Q: What does r2SCAN give for AuZr (Pmma)?
A: The ρ(300 K) is 46 μΩ-cm.